Simulation summary

Compound  Case  Functional  Remark  Solute contribution to the specific grain boundary resistance [fΩ m²]  Area-specific resistance [fΩ m²]  Average electron reflection coefficient, incident from the (1 -5 5) grain [%]  Average electron reflection coefficient, incident from the (-7 -1 1) grain [%]  Landauer conductance per unit area [×10¹⁵ S/m²]
interstitial O at the asymmetric 61.9° grain boundary (1 -5 5)/(-7 -1 1) (Σ17) in bcc Mo  site ranked 2 of 60 from the most stable by a learned potential, 0.71 solute atoms per nm²  LAK + Landauer transport  the same calculation in r2SCAN missed its lab check on pure metals' clean boundaries  0.055  1.08  54.4  57.0  0.5159